Simulation summary

[r2SCAN ΔSCF] h-BN, magnesium incorporated on the boron sublattice next to boron on the nitrogen site, at the measured lattice, charge +1, atom: Mg with 5 N at 2.26 to 2.69 Å and 7 B at 2.30 to 2.68 Å, part of the defect (remark: such values missed their lab check, which had only other elements; the frozen core may make Mg's shifts 10 to 20% too large): Mg 2p BE shift due to initial-state effects, relative to the Mg-on-B defect at q = -1 = 5.19 eV